HSE06 hybrid DFT predicts that Sr2YAgSe4 in P2/m, monoclinic (under 8 GPa) has a calculated bandgap energy of 1.24 eV.
HSE06 hybrid DFT gives MnFe2Si in Fm-3m, cubic (-1.5% axial strain in the [001] direction) a calculated bandgap energy of 0.00 eV.